| compound | symmetry | method | result |
|---|---|---|---|
| NaTlCuCl6 | C2 | r²SCAN+rVV10 | minimum Cu–Cl interatomic distance 2.31 Å; minimum Tl–Cl interatomic distance 2.50 Å; minimum Na–Cl interatomic distance 2.76 Å |
| orthorhombic Na2CdIrF8 | Cmmm, no. 65 | r2SCAN meta-GGA | minimum Ir–F interatomic distance 1.93 Å; minimum Cd–F interatomic distance 2.07 Å; minimum Na–F interatomic distance 2.21 Å |
| orthorhombic TiVRu | Cmcm, no. 63 | r2SCAN meta-GGA | minimum Ti–Ru interatomic distance 2.59 Å; minimum V–Ru interatomic distance 2.63 Å |
| Sr3RhP2 | Pnma | r²SCAN+rVV10 | minimum Rh–P interatomic distance 2.45 Å; minimum Sr–Rh interatomic distance 3.01 Å; minimum Sr–P interatomic distance 3.05 Å |
| triclinic MgIn6WO12 | P-1, no. 2 | r²SCAN+U | minimum W–O interatomic distance 2.03 Å; minimum Mg–O interatomic distance 2.05 Å; minimum In–O interatomic distance 2.12 Å |
| Sc2MoFe5B2 | P4/mbm | r2SCAN meta-GGA | minimum Fe–B interatomic distance 2.13 Å; minimum Mo–Fe interatomic distance 2.57 Å; minimum Sc–B interatomic distance 2.66 Å |
| tetragonal TiCuSi2 | P4/nmm, no. 129 | r2SCAN meta-GGA | minimum Cu–Si interatomic distance 2.39 Å; nearest-neighbour Si–Si distance 2.53 Å; minimum Ti–Si interatomic distance 2.62 Å |
| orthorhombic Ni5In3Ge2 | Cmcm, no. 63 | r2SCAN meta-GGA | minimum Ni–Ge interatomic distance 2.43 Å; minimum Ni–In interatomic distance 2.60 Å |